Simulation summary

1. ZrTiSi2 (Pmc21), (010) surface, 15.5 Å film: PBE nearest-neighbor distance averaged over all atoms 2.535 angstrom, separation of the film's two opposite outermost atomic planes 14.51 angstrom, minimum nearest-neighbour distance 2.391 angstrom
2. ordered Mg0.5Cd0.5Al2O4 (F-43m): HSE06@PBE calculated largest gap near E_F 5.346 eV, calculated HOMO-LUMO gap 5.346 eV
3. huebnerite MnWO4 (001) surface, 10.0-Å-thick slab: PBEsol ionisation energy 5.32 eV
4. SnO (Pmn21), 2D sheet, 3 layers thick: r²SCAN+D3(BJ) ionisation energy 5.28 eV [experiment: SnO (P4/nmm): ionisation energy = 4.65 eV (film, p-type, measured in air, photoelectron spectroscopy in air)]
5. Hf4CN3 (R-3m), (11-20) surface, 4.8 Å film: PET-MAD-S 1.6 (machine-learned potential) surface energy σ 3.29 J m⁻²
6. ScInAl2O6 (R3), Hf on the Sc site (Hf_Sc), on 1 of 4 sublattice sites: PBE unit cell dimension a 5.180 angstrom, lattice parameter c 13.41 angstrom, average distance from the impurity site to the 6 nearest atoms 2.126 angstrom, change in cell volume per atom 0.866 %
7. wurtzite InN (P63mc), (11-20) surface, 5.4 Å film: PBE ionisation energy 5.20 eV
8. Ta2NbSi6 (001) surface (C222), 6.6-Å-thick slab: PBEsol density of states N(E) averaged over approximately E_F ± 0.2 eV 0.860 states/eV per atom
9. ordered WS1.5Se0.5 (Pm), 2D sheet, 2 layers thick: r²SCAN+rVV10 calculated bandgap energy 1.50 eV
10. BiSbN2F2 (C2/c): LDA effective mass of electrons 0.83 mₑ
11. VNbO4 (Imm2), F substituting for O (next to 1 Nb and 2 V), 25% F: PBE net spin magnetization integrated over the cell 2.944 Bohr magnetons, maximum local spin moment 1.749 Bohr magnetons
12. ordered GaSe0.5S0.5 (P-6m2), Cl on the S site (Cl_S), on 1 of 8 sublattice sites: rev-vdW-DF2 (remark: doubtful: the moment doesn't fit the electron count, so bands are partly filled on this k-mesh) calculated largest gap near E_F 0.464 eV, calculated HOMO-LUMO gap 0.000 eV